DFT results

amorphous phase of InGaZnO<sub>4</sub> (270 K/ps quench), O atom (neighbours Ga at 1.83 Å (which has 4 O), Ga at 1.93 Å (5 O), Zn at 1.95 Å (4 O)), defect-free, quenched sample 4, 1 eV broadening, energy scale calibrated to ZnO's measured peak by r2SCAN with a full core hole (remark: such values missed their lab check; a learned potential made the glass) -> leading-edge position of the O K-edge XAS at σ<sub>abs</sub> = 0.25 Mb 532.58 eV, O K-edge absorption centroid position in the 528–548 eV window 538.47 eV, energy position E<sub>max</sub> of the only O K-edge XAS maximum 535.2 eV